DFT results

## an N dangling bond (backed by three Al) near the interface of Al2O3 on Al0.25Ga0.75N(0001), 1.3 Å into the Al0.25Ga0.75N from interface 2, the N face, (000-1), of Al0.25Ga0.75N against Al2O3
HSE results
remark: one site in one model; this method failed its lab check on Si and SiC
vertical level above valence band of Al0.25Ga0.75N (charge 0 to -1): 2.43 eV
relaxation energy after the vertical transition (charge 0 to -1): 0.92 eV
vertical level above valence band of Al0.25Ga0.75N (charge -1 to 0): 0.64 eV
relaxation energy after the vertical transition (charge -1 to 0): 0.86 eV
mass-weighted displacement ΔQ between the charge states (0/-1): 1.4 amu^½ Å

## vacant N site near the interface of Si3N4 on both polar faces of Al0.25Ga0.75N, 4.0 Å deep in a-Si3N4 on N-face Al0.25Ga0.75N (000-1), interface 2, 3 Si neighbours
HSE results
remark: one site in one model; a metastable level; the defect moves or rebonds away from this site; this method missed its lab check; includes rebonding
vertical level above valence band of Al0.25Ga0.75N (charge 0 to -1): 4.48 eV
relaxation energy after the vertical transition (charge 0 to -1): 1.61 eV
vertical level above valence band of Al0.25Ga0.75N (charge -1 to 0): 1.22 eV
relaxation energy after the vertical transition (charge -1 to 0): 1.64 eV
mass-weighted displacement ΔQ between the charge states (0/-1): 8.1 amu^½ Å